Q: What does SevenNet-l3i5 (machine-learned potential) give for Ag2Ti [No. 129]?
A: The second-order elastic constant C44 is 43.25 GPa, the Poisson's ratio (Hill) is 0.369, the longitudinal acoustic velocity (polycrystalline average) is 4.167 km s⁻¹, the transverse sound velocity vt of the polycrystalline aggregate is 1.896 km s⁻¹ and the elastic-constant Debye temperature TD is 242.9 K.

Q: What does r²SCAN give for BiPbCu [No. 216]?
A: The second-order elastic constant C44 is 6.32 GPa, the Poisson's ratio (Hill) is 0.389, the longitudinal acoustic velocity (polycrystalline average) is 2.766 km s⁻¹, the transverse sound velocity vt of the polycrystalline aggregate is 1.179 km s⁻¹ and the elastic-constant Debye temperature TD is 134.4 K.

Task: estimate the GGA-PBEsol result for AlPdPtMg [No. 216].
Answer: second-order elastic constant C44 81.51 GPa, direction-averaged Drude plasma frequency 7.656 eV, ⟨ρλ⟩ (orientational average) 8.169 10⁻¹⁶ Ω m² and Poisson's ratio (Hill) 0.395

Q: What does Stillinger-Weber (force field) give for ordered Hg0.5Zn0.5S [No. 156]?
A: The second-order elastic constant C44 is 22.94 GPa, the Poisson's ratio (Hill) is 0.354, the longitudinal acoustic velocity (polycrystalline average) is 4.499 km s⁻¹, the transverse sound velocity vt of the polycrystalline aggregate is 2.139 km s⁻¹ and the elastic-constant Debye temperature TD is 254.5 K.

Q: What does PET-OMAD-S+D3(BJ) (machine-learned potential) give for ZnLiSbO4 [No. 82]?
A: The second-order elastic constant C44 is 36.04 GPa and the Poisson's ratio (Hill) is 0.338.

Q: What does PET-OMat-S (machine-learned potential) give for Ir3EuB2 [No. 191]?
A: The second-order elastic constant C44 is 124.4 GPa, the Poisson's ratio (Hill) is 0.266, the longitudinal acoustic velocity (polycrystalline average) is 5.100 km s⁻¹, the transverse sound velocity vt of the polycrystalline aggregate is 2.881 km s⁻¹ and the elastic-constant Debye temperature TD is 398.2 K.

Task: estimate the PET-MAD-S 1.6 (machine-learned potential) result for InNaSiF6 [No. 149].
Answer: second-order elastic constant C44 8.79 GPa, Poisson's ratio (Hill) 0.390, longitudinal acoustic velocity (polycrystalline average) 3.459 km s⁻¹, transverse sound velocity vt of the polycrystalline aggregate 1.472 km s⁻¹ and elastic-constant Debye temperature TD 195.9 K

Q: What does PET-OMat-S (machine-learned potential) give for Al3Ga3Sb4As2 [No. 156]?
A: The second-order elastic constant C44 is 27.26 GPa, the Poisson's ratio (Hill) is 0.248, the hardness (Vickers, empirical estimate) is 4.652 GPa, the longitudinal acoustic velocity (polycrystalline average) is 4.463 km s⁻¹, the transverse sound velocity vt of the polycrystalline aggregate is 2.585 km s⁻¹ and the elastic-constant Debye temperature TD is 281.9 K.